Computed values

crystal, space group, theory, result
NbPt8Zn2, C2/m, DFT (r2SCAN), nearest-neighbour bond length d(Pt–Zn) 2.66 Å; nearest-neighbour bond length d(Nb–Pt) 2.74 Å
Y3AlTe, C2/m, r2SCAN+rVV10, shortest Al–Al bond length 2.67 Å; nearest-neighbour bond length d(Y–Al) 2.94 Å; nearest-neighbour bond length d(Y–Te) 3.07 Å
V6MoGe, Cmmm, DFT (r2SCAN), nearest-neighbour bond length d(V–Mo) 2.55 Å; shortest V–V bond length 2.58 Å; nearest-neighbour bond length d(V–Ge) 2.61 Å
CrFeRu2, P4/mmm, DFT (r2SCAN), nearest-neighbour bond length d(Cr–Ru) 2.62 Å; nearest-neighbour bond length d(Fe–Ru) 2.62 Å
YbMo2Al4, I4/mmm, DFT (r2SCAN), shortest Al–Al bond length 2.62 Å; shortest Mo–Mo bond length 2.65 Å; nearest-neighbour bond length d(Yb–Al) 2.90 Å
LuAuIn, P-62m, DFT (r2SCAN), nearest-neighbour bond length d(Au–In) 2.80 Å; nearest-neighbour bond length d(Lu–Au) 3.03 Å
SrYInCl6, P-31c, r2SCAN+rVV10, nearest-neighbour bond length d(Y–Cl) 2.64 Å; nearest-neighbour bond length d(Sr–Cl) 2.89 Å; nearest-neighbour bond length d(In–Cl) 3.15 Å
Co4PdPt4, I4/mmm, DFT (r2SCAN), shortest Co–Co bond length 2.36 Å; shortest Pt–Pt bond length 2.62 Å; nearest-neighbour bond length d(Pd–Pt) 2.71 Å
SrRh2Zn5, Immm, DFT (r2SCAN), nearest-neighbour bond length d(Rh–Zn) 2.42 Å; nearest-neighbour bond length d(Sr–Rh) 3.29 Å
In2NpI4Br2, C2/m, r2SCAN+rVV10, nearest-neighbour bond length d(Np–Br) 2.72 Å; nearest-neighbour bond length d(Np–I) 3.00 Å; nearest-neighbour bond length d(In–Br) 3.34 Å
C16H16N2O10Zn, P1, r2SCAN+rVV10, nearest-neighbour bond length d(H–O) 0.97 Å; nearest-neighbour bond length d(H–C) 1.08 Å; nearest-neighbour bond length d(C–O) 1.23 Å; nearest-neighbour bond length d(N–C) 1.35 Å; shortest C–C bond length 1.37 Å; nearest-neighbour bond length d(Zn–O) 1.94 Å
Ti2Mn3Fe, R-3m, DFT (r2SCAN), nearest-neighbour bond length d(Mn–Fe) 2.39 Å; nearest-neighbour bond length d(Ti–Mn) 2.80 Å
Zr3PdPtAuZn3, P-6, DFT (r2SCAN), nearest-neighbour bond length d(Au–Zn) 2.63 Å; nearest-neighbour bond length d(Pd–Zn) 2.65 Å; nearest-neighbour bond length d(Pt–Zn) 2.68 Å; nearest-neighbour bond length d(Zr–Pt) 2.80 Å
Mg8In3Ga2, Cmmm, DFT (r2SCAN), nearest-neighbour bond length d(Mg–Ga) 2.72 Å; nearest-neighbour bond length d(Mg–In) 2.99 Å
Cu2Zn7, P-31m, DFT (r2SCAN), nearest-neighbour bond length d(Cu–Zn) 2.61 Å; shortest Zn–Zn bond length 2.62 Å
Y3Mg3Pd2Ag, P-62m, DFT (r2SCAN), nearest-neighbour bond length d(Mg–Ag) 2.76 Å; nearest-neighbour bond length d(Mg–Pd) 2.89 Å; nearest-neighbour bond length d(Y–Pd) 3.03 Å
Ba2BiCuO6, I4/mmm, DFT (r2SCAN), nearest-neighbour bond length d(Cu–O) 1.88 Å; nearest-neighbour bond length d(Bi–O) 2.03 Å; nearest-neighbour bond length d(Ba–O) 2.85 Å
YNiAl2, Pnma, DFT (r2SCAN), nearest-neighbour bond length d(Ni–Al) 2.42 Å; nearest-neighbour bond length d(Y–Ni) 2.84 Å
MoFeNi2, I4/mmm, DFT (r2SCAN), nearest-neighbour bond length d(Mo–Fe) 2.56 Å; shortest Ni–Ni bond length 2.56 Å
VRh4Ge2, R-3m, DFT (r2SCAN), nearest-neighbour bond length d(Rh–Ge) 2.48 Å; nearest-neighbour bond length d(V–Rh) 2.53 Å
MgPaPuO6, P-31c, r2SCAN+U, nearest-neighbour bond length d(Mg–O) 2.11 Å; nearest-neighbour bond length d(Pu–O) 2.14 Å; nearest-neighbour bond length d(Pa–O) 2.20 Å
Ba2SnTeSe5, Cmc2_1, r2SCAN+rVV10, nearest-neighbour bond length d(Sn–Se) 2.57 Å; nearest-neighbour bond length d(Te–Se) 2.57 Å; nearest-neighbour bond length d(Ba–Se) 3.30 Å
neodymium tungstate (Nd2W3O12), C2/c, DFT (r2SCAN), nearest-neighbour bond length d(W–O) 1.75 Å; nearest-neighbour bond length d(Nd–O) 2.39 Å
Mn2ZnN, Cmcm, DFT (r2SCAN), nearest-neighbour bond length d(Mn–N) 2.01 Å; shortest Zn–Zn bond length 2.44 Å
Ba8RhAu2, C2/m, r2SCAN+rVV10, nearest-neighbour bond length d(Ba–Rh) 2.98 Å; nearest-neighbour bond length d(Ba–Au) 3.22 Å
Pb2Cu7(AsO4)6, P-1, r2SCAN+U, nearest-neighbour bond length d(As–O) 1.67 Å; nearest-neighbour bond length d(Cu–O) 1.92 Å; nearest-neighbour bond length d(Pb–O) 2.48 Å
Rh3AuZn4, Pmmm, DFT (r2SCAN), nearest-neighbour bond length d(Rh–Zn) 2.54 Å; nearest-neighbour bond length d(Au–Zn) 2.62 Å
LaMgNiSn2, P4/nmm, DFT (r2SCAN), nearest-neighbour bond length d(Ni–Sn) 2.52 Å; nearest-neighbour bond length d(Mg–Sn) 2.93 Å; nearest-neighbour bond length d(La–Sn) 3.39 Å
Fe3Au2, I4/mmm, DFT (r2SCAN), shortest Fe–Fe bond length 2.50 Å; nearest-neighbour bond length d(Fe–Au) 2.68 Å
CaPb(BO3)2, R-3, DFT (r2SCAN), nearest-neighbour bond length d(B–O) 1.38 Å; nearest-neighbour bond length d(Pb–O) 2.18 Å; nearest-neighbour bond length d(Ca–O) 2.36 Å
Na2Sr5Cl12, C2/m, r2SCAN+rVV10, nearest-neighbour bond length d(Na–Cl) 2.66 Å; nearest-neighbour bond length d(Sr–Cl) 2.75 Å
Pd7Cu4Au, P-3m1, DFT (r2SCAN), shortest Cu–Cu bond length 2.51 Å; nearest-neighbour bond length d(Pd–Cu) 2.53 Å; shortest Pd–Pd bond length 2.65 Å; nearest-neighbour bond length d(Pd–Au) 2.66 Å